Relaxed structures from a DFT study of the gas-phase ligand exchange PtH(CH3)(CO)2 + SiH4 → PtH2(CO)2 + SiH3CH3

They can include metastable forms and fragments. Learned potentials proposed many of the starting structures.

An intermediate (3 C, 8 H, 2 O, 1 Pt and 1 Si atoms, singlet), relaxed in ωB97X-D3(BJ):
15
pbc="F F F"
Pt 0.109 0.728 0.067
C 0.15 -1.117 1.201
H -0.425 -1.912 0.702
H -0.277 -0.985 2.207
H 1.183 -1.474 1.31
C 0.585 1.877 1.677
O 0.948 2.497 2.549
C -1.87 0.773 0.073
O -3 0.744 0.01
H 1.65 0.537 -0.229
Si 0.186 -0.663 -1.833
H 0.617 0.044 -3.065
H -1.171 -1.224 -2.095
H 0.214 1.986 -0.958
H 1.101 -1.812 -1.616
